DFT results

When molybdenum tribromide (MoBr₃) (#189) is calculated with r²SCAN+rVV10, the net magnetic moment μ is 0.50 Bohr magnetons per atom.
When Cu₂ZnO₄ (copper zinc oxide) (#227) is calculated with DFT-r2SCAN, the net magnetic moment μ is 0.57 Bohr magnetons per atom.